Computed values

Q: What does rev-vdW-DF2 give for Ru(C6H6)(chd) adsorbed on Ru(0001) (chd: 1,3-cyclohexadiene)?
A: The closest C(ads)–Ru(surf) contact is 2.23 Å, the maximum Ru–C bond distance in the adsorbate is 2.32 Å and the d_max(C-C) within the adsorbate is 1.54 Å.